Simulation summary

[DFT (LDA)] PbSi2C3 in I-4m2: polycrystalline shear modulus in the Voigt-Reuss-Hill approximation = 141.7 GPa, VRH Young's modulus = 339.3 GPa, stiffness matrix element C11 = 416.8 GPa, stiffness matrix element C12 = 32.47 GPa, stiffness matrix element C13 = 119.9 GPa
[DFT-PBEsol] Ga3AlSe6 in R3: polycrystalline shear modulus in the Voigt-Reuss-Hill approximation = 24.29 GPa, VRH Young's modulus = 65.80 GPa, stiffness matrix element C11 = 122.4 GPa, stiffness matrix element C12 = 65.91 GPa, stiffness matrix element C13 = 44.55 GPa, stiffness matrix element C33 = 125.2 GPa
[rigid-ion Morse (force field)] TiGeO4 in Cmmm, on the lattice of SnGeO4: polycrystalline shear modulus in the Voigt-Reuss-Hill approximation = 110.6 GPa, VRH Young's modulus = 275.0 GPa, νH = 0.243, polycrystalline longitudinal sound velocity = 8.240 km/s, transverse sound velocity vt of the polycrystalline aggregate = 4.801 km/s, Debye temperature from elastic wave velocities = 720.9 K
[CHGNet 0.3.0 (machine-learned potential)] CdHgSe2 in P-4m2: polycrystalline shear modulus in the Voigt-Reuss-Hill approximation = 4.13 GPa, VRH Young's modulus = 11.99 GPa, stiffness matrix element C11 = 53.51 GPa, stiffness matrix element C12 = 35.21 GPa, stiffness matrix element C13 = 38.80 GPa, stiffness matrix element C33 = 45.30 GPa